Simulation summary

compound & space group & method & calculated minimum vertical gap between the valence and conduction bands [eV] \\
\hline
Mo2SeS3 & P21/m & HSE06 & 1.92 \\
CsSrCl$_3$ & Imma & HSE06 & 6.66 \\